Computed values

Within r2SCAN, TaNb5 [C2/m] is found to have an average nearest-neighbor distance at the 14-coordinate Ta site of 3.047 Å.